We ran r2SCAN on interstitial H (charge +1) in InGaZnO4 (amorphous, low density, 4.75 g/cm³) (remark: not checked against measurements; a learned potential made the glass; without the cell's charged background, about 0.2 eV higher per unit of positive charge; with the core hole its sign may differ; some sites aren't minima in HSE06; some sites include a lasting rearrangement of the glass) and found that its initial-state O 1s ⟨E_B(with defect) − E_B(without defect)⟩ over the same non-OH O atoms within 4 Å of the defect (average of 32 sites) is 0.15 eV, its initial-state O 1s ⟨E_B(with defect) − E_B(without defect)⟩ over the same non-OH O atoms within 4 Å of the defect (minimum of 32 sites) is -0.22 eV and its initial-state O 1s binding energy shift (averaged over non-hydroxyl O within 4 Å of the defect, relative to the same atoms in the defect-free structure, maximum of 32 sites) is 0.30 eV.